DFT results

PBEsol run on Cs2KRbS6 (space group Cm) finished: energy of formation = -0.9 eV/atom
PBEsol run on spinel Cu₂GeO₄ finished: energy of formation = -1.0 eV/atom
PBEsol run on ordered Mg₀.₅Zn₀.₅F₂ (space group I4₁md, No. 109) finished: energy of formation = -2.9 eV/atom
PBE+D3(BJ) run on β-NaFeO2-type magnesium silicon nitride (remark: doubtful: it includes the strain energy of another functional's geometry) finished: energy of formation = -1.3 eV/atom
r2SCAN run on Cr2Ti2HfZrN6 (space group C2) (remark: doubtful: it includes the strain energy of another functional's geometry) finished: energy of formation = -1.6 eV/atom
PBE+rVV10L run on GeBiSbTe₄ (space group Cm, No. 8), ultrathin sheet, 1-layer-thick film (remark: doubtful: it includes the strain energy of another functional's geometry) finished: energy of formation = -0.1 eV/atom
PW91 run on Mg₃BrCl₅, ultrathin sheet finished: energy of formation = -1.9 eV/atom
LDA run on Ge2NBr (space group Pmn21), sheet, 1 layer finished: energy of formation = -0.3 eV/atom
r2SCAN run on AgCu2Sn (space group P-6m2) finished: energy of formation = 0.2 eV/atom
PET-OMat-S (machine-learned potential) run on orthorhombic zinc germanium dinitride (space group Pna2₁, No. 33) finished: energy of formation = -0.2 eV/atom
PBE run on Re₆V₂ZrHf₃ (space group P3m1, No. 156) finished: energy of formation = -0.4 eV/atom
MACE-MPA-0 (machine-learned potential) run on Ni₃Co₃Pt₂ (space group C2/m, No. 12) finished: energy of formation = 0.0 eV/atom
AM05 run on AgCaP (space group P-62m, No. 189) finished: energy of formation = -0.8 eV/atom
rev-vdW-DF2 run on FeCuCl₄ (space group C2/m, No. 12) finished: energy of formation = -0.8 eV/atom
PET-OMAD-S (machine-learned potential) run on GaInSc₁₀N₁₂ (space group C2/m, No. 12) finished: energy of formation = -1.7 eV/atom
PBE+rVV10L run on Bi₂Sb₂Se₃Te₃ (space group Pm, No. 6) (remark: doubtful: it includes the strain energy of another functional's geometry) finished: energy of formation = -0.2 eV/atom